{"formula": "bare Cu2O (111) substrate", "case": "surface O atom (bonded to H and 3 Cu; 0.3 Å below the adsorbate-free surface's top heavy atom) beside reacted hexafluoroacetylacetone (enol) (split into C5HF6O2 (on Cu) and H (on O)), coverage 0.81 × 10¹⁴ cm⁻²", "xc": "r²SCAN+rVV10", "remark": "another termination may be more stable; the surface is metastable, as it has a lower form; includes a rearrangement of the slab; other products may be lower", "d_O-H [angstrom]": 0.97, "minimum O–Cu bond length [angstrom]": 1.85, "maximum bond distance r_max(O–Cu) [angstrom]": 1.98}
{"formula": "hydroxylated α-Al2O3(0001), with 15.3 bridging OH per nm²", "case": "surface O atom (bonded to H and 2 Al, and to In of the adsorbate; donating 2 H bonds to O; level with the adsorbate-free surface's top heavy atom; one of 3 alike) beside intact adsorbed InI3, coverage 0.73 per nm²", "xc": "r²SCAN+rVV10", "d_O-H [angstrom]": 0.98, "minimum O–Al bond length [angstrom]": 1.87, "maximum bond distance r_max(O–Al) [angstrom]": 1.98, "distance from surface O to the bonded In atom of the adsorbate [angstrom]": 2.31, "shortest donated H-bond distance d(H···O) [angstrom]": 2.06}
{"formula": "hydroxyl-covered monoclinic ZrO2(-111) with a bridging OH density of 4.5 × 10¹⁴ cm⁻²", "case": "surface O atom (bonded to H and 2 Zr; donating an H bond to Cl; 0.3 Å below the adsorbate-free surface's top heavy atom) beside intact adsorbed BCl3, coverage 0.75 × 10¹⁴ cm⁻²", "xc": "r²SCAN+rVV10", "remark": "a bond of the surface opens", "d_O-H [angstrom]": 0.96, "minimum O–Zr bond length [angstrom]": 2.18, "maximum bond distance r_max(O–Zr) [angstrom]": 2.30, "r(H···Cl) as hydrogen-bond donor [angstrom]": 2.30}
{"formula": "bare Ta(110) slab", "case": "O atom (bonded to H and C, and to 2 Ta of the surface) of intact adsorbed EtOH, coverage 0.81 × 10¹⁴ cm⁻²", "xc": "r²SCAN+rVV10", "remark": "at best metastable, as a reacted form is lower", "d_O-H [angstrom]": 0.98, "d_O-C [angstrom]": 1.48, "shortest adsorbate–surface O–Ta distance [angstrom]": 2.36, "longest O–Ta bond length to the surface [angstrom]": 2.39, "z − z(top heavy atom of the adsorbate-free surface) [angstrom]": 1.9}
{"formula": "pristine bixbyite-type Y2O3(111)", "case": "surface O atom (bonded to H and 3 Y; 0.2 Å above the adsorbate-free surface's top heavy atom) beside reacted EtSH (split into C2H5S (on Y) and H (on O)), coverage 0.52 × 10¹⁴ cm⁻²", "xc": "r²SCAN+rVV10", "remark": "other products may be lower", "d_O-H [angstrom]": 0.96, "minimum O–Y bond length [angstrom]": 2.38, "maximum bond distance r_max(O–Y) [angstrom]": 2.43}
{"formula": "bare AlN(10-10)", "case": "O atom (in C5H2F5O2; bonded to H and C, and to Al of the surface; donating an H bond to O) of reacted hexafluoroacetylacetone (enol) (split into C5H2F5O2 (on Al and N) and F (on Al)), coverage 1.08 per nm²", "xc": "r²SCAN+rVV10", "remark": "other products may be lower", "d_O-H [angstrom]": 1.01, "d_O-C [angstrom]": 1.42, "oxygen–aluminum bond distance to the surface [angstrom]": 1.93, "r(H···O) as hydrogen-bond donor [angstrom]": 1.66, "z − z(top heavy atom of the adsorbate-free surface) [angstrom]": 1.8}
{"formula": "(101) surface of α-cristobalite SiO2 with a single-silanol density of 4.9 nm⁻²", "case": "surface O atom (bonded to H and Si, and to Fe of the adsorbate; level with the adsorbate-free surface's top heavy atom) beside the adsorbed product of the step O-H* + Fe(iPr-amd)2 → O-Fe(iPr-amd)* + HiPr-amd (iPr-amd = N,N'-diisopropylacetamidinato), coverage 0.61 × 10¹⁴ cm⁻²", "xc": "r²SCAN+rVV10", "remark": "the product may have lower forms", "d_O-H [angstrom]": 0.97, "d_O-Si [angstrom]": 1.65, "distance from surface O to the bonded Fe atom of the adsorbate [angstrom]": 2.26}
{"formula": "Si(100)-(2×1) with every dimer capped by one OH and one H, the OH groups aligned on one side of the row", "case": "O atom (in a molecule with no bond to the surface; bonded to H and O; accepting an H bond from O, donating an H bond to O; one of 2 alike) of intact adsorbed H2O2, coverage 0.85 × 10¹⁴ cm⁻²", "xc": "r²SCAN+rVV10", "remark": "the surface is metastable, as it has a lower form; at best metastable, as a reacted form is lower", "d_O-H [angstrom]": 0.99, "d(O–O) [angstrom]": 1.45, "H···A hydrogen-bond length (accepted from O) [angstrom]": 1.77, "r(H···O) as hydrogen-bond donor [angstrom]": 1.69, "z − z(top heavy atom of the adsorbate-free surface) [angstrom]": 1.0}
{"formula": "hydroxylated hexagonal La2O3(0001), with 10.0 OH per nm²", "case": "O atom (in C7H12NOZr; bonded to H and Zr; accepting 2 H bonds from O) of the adsorbed product of the step O-Zr(C5H5)(NMe2)2* + H2O → O-Zr(C5H5)(NMe2)(OH)* + HNMe2 (earlier: ZrCp(NMe2)3 binds at O-H and loses NMe2 as HNMe2), coverage 0.83 per nm²", "xc": "r²SCAN+rVV10", "remark": "one of several forms of this termination; the surface is metastable, as it has a lower form; the product may have lower forms", "d_O-H [angstrom]": 0.96, "d_O-Zr [angstrom]": 2.13, "shortest H-bond length H···A (accepted from O) [angstrom]": 1.97, "z − z(top heavy atom of the adsorbate-free surface) [angstrom]": 1.4}
{"formula": "hydroxylated w-ZnO(0001) with a bridging OH coverage of 5.6 nm⁻²", "case": "surface O atom (bonded to H and Zn, and to Si of the adsorbate; donating an H bond to O; 0.6 Å above the adsorbate-free surface's top heavy atom) beside intact adsorbed trisilylamine, coverage 0.92 × 10¹⁴ cm⁻²", "xc": "r²SCAN+rVV10", "remark": "the slab has an unscreened polarization field; at best metastable, as a reacted form is lower; a bond of the surface opens", "d_O-H [angstrom]": 1.00, "d_O-Zn [angstrom]": 2.01, "distance from surface O to the bonded Si atom of the adsorbate [angstrom]": 1.75, "r(H···O) as hydrogen-bond donor [angstrom]": 1.63}
{"formula": "bare amorphous HfO2", "case": "surface O atom (bonded to H and 2 Hf; 0.4 Å below the adsorbate-free surface's top heavy atom) beside reacted HF (split into F (on Hf) and H (on O)), coverage 0.84 per nm²", "xc": "r²SCAN+rVV10", "remark": "one small patch, and a learned potential made the glass; other products may be lower", "d_O-H [angstrom]": 0.96, "d_O-Hf [angstrom]": 2.18}